Simulation summary

DFT (PBEsol) run on PtNi4Zn (space group Cmmm), spins alternating (001) planes (remark: doubtful) finished: density of states within about 0.2 eV of the Fermi level = 1.672 states/eV per atom, largest spin moment on one atom = 0.000 μB, spin polarisation near the Fermi level = -53.04 %
r2SCAN meta-GGA run on orthorhombic Au2GaSn2 (space group Cmc2_1, orthorhombic) finished: density of states within about 0.2 eV of the Fermi level = 0.246 states/eV per atom, shear modulus (Hill average) = 22.51 GPa, Young's modulus (Hill average) = 61.10 GPa, Poisson's ratio (Hill average) = 0.357, longitudinal speed of sound in a polycrystal = 3.238 km/s, transverse speed of sound in a polycrystal = 1.526 km/s
rMS-RPBEl run on tetragonal TiRuAl5 (space group P4/mmm, tetragonal), biaxially strained by -3% in the (001) plane finished: density of states within about 0.2 eV of the Fermi level = 0.365 states/eV per atom, energy relative to the unstrained cell = 20.29 meV/atom, mean in-plane stress, positive in tension = -6.813 GPa
r2SCAN meta-GGA run on orthorhombic Cu3Au2AgPb2 (space group Amm2, orthorhombic) finished: density of states within about 0.2 eV of the Fermi level = 0.306 states/eV per atom
r2SCAN meta-GGA run on tetragonal Ti2Ir (space group I4/mcm, tetragonal), using the Zr2Ir cell parameters finished: density of states within about 0.2 eV of the Fermi level = 1.131 states/eV per atom
v2-sregTM run on La2HfO2 (space group I4/mmm) finished: density of states within about 0.2 eV of the Fermi level = 1.533 states/eV per atom
HSE06 hybrid DFT run on trigonal SnGeTe3 (space group P-31m, trigonal), -3% equibiaxial strain in (0001), other strain components zero finished: density of states within about 0.2 eV of the Fermi level = 0.245 states/eV per atom
r2SCAN meta-GGA run on Ta4VWMn2 (space group P4/mmm) finished: density of states within about 0.2 eV of the Fermi level = 0.625 states/eV per atom
vdW-DF run on cubic Ca6AlSnO2 (space group Fm-3m, cubic), biaxially strained by +1.5% in the (001) plane finished: density of states within about 0.2 eV of the Fermi level = 0.551 states/eV per atom
SCAN run on tetragonal Pd2NiPtGe2 (space group P-4m2, tetragonal) finished: density of states within about 0.2 eV of the Fermi level = 0.192 states/eV per atom
DFT (PBEsol) run on tetragonal Ta2Ru5Co (space group P4/mmm, tetragonal), biaxially strained by -1.5% in the (100) plane finished: density of states within about 0.2 eV of the Fermi level = 1.116 states/eV per atom, energy relative to the unstrained cell = 8.130 meV/atom, mean in-plane stress, positive in tension = -6.056 GPa
SCAN+rVV10 run on orthorhombic V4W4Sn (space group Imm2, orthorhombic), under 8 GPa pressure finished: density of states within about 0.2 eV of the Fermi level = 0.887 states/eV per atom
rMS-RPBEl run on hexagonal CoAl3 (space group P6_3/mmc, hexagonal) finished: density of states within about 0.2 eV of the Fermi level = 0.208 states/eV per atom
r2SCAN+SOC run on tetragonal Y2Pd2In (space group P4/mbm, tetragonal) finished: density of states within about 0.2 eV of the Fermi level = 0.469 states/eV per atom
r2SCAN meta-GGA run on rhombohedral RbSmO2 (space group R-3m, rhombohedral), uniaxial strain ∥ [0001]: +1.5% finished: density of states within about 0.2 eV of the Fermi level = 1.322 states/eV per atom, mean Fermi velocity = 0.242 10⁵ m/s, spin polarisation near the Fermi level = 100 %, largest spin moment on one atom = 4.881 μB
MS-PBEl run on hexagonal Cu3Ag (space group P6_3/mmc, hexagonal) finished: density of states within about 0.2 eV of the Fermi level = 0.324 states/eV per atom
MS1 run on cubic Rb2HgF6 (space group Fm-3m, cubic), under uniaxial strain of +1.6% in the [001] direction, other dimensions fixed (remark: doubtful: the average over energy may be far from the value at the Fermi level itself, and can even change the other way) finished: density of states within about 0.2 eV of the Fermi level = 0.969 states/eV per atom
DFT-LDA run on 211 MAX phase Ti2AlC, uniaxial strain ∥ [0001]: -2% finished: density of states within about 0.2 eV of the Fermi level = 0.335 states/eV per atom
MS-B86bl run on hexagonal Sc3RuCo2Ga3 (space group P-62m, hexagonal) finished: density of states within about 0.2 eV of the Fermi level = 0.806 states/eV per atom, spin polarisation near the Fermi level = -23.57 %
r2SCAN meta-GGA run on monoclinic Ta2Si3 (space group C2/m, monoclinic) finished: density of states within about 0.2 eV of the Fermi level = 0.202 states/eV per atom
DFT-LDA run on orthorhombic Ir2AgRu4 (space group Imm2, orthorhombic), under 6 GPa pressure finished: density of states within about 0.2 eV of the Fermi level = 0.962 states/eV per atom
WC run on Cu3BiO6 (space group Cmmm) finished: density of states within about 0.2 eV of the Fermi level = 0.838 states/eV per atom
HISS run on Y2Mn2Ga2B (space group C2/m) (remark: doubtful: it relaxed to a cell whose proportions differ from the given one's by over 8%) finished: density of states within about 0.2 eV of the Fermi level = 0.254 states/eV per atom
DFT-LDA run on InGaCuO4 (space group R3m) finished: density of states within about 0.2 eV of the Fermi level = 0.268 states/eV per atom, spin polarisation near the Fermi level = -95.37 %, largest spin moment on one atom = 0.596 μB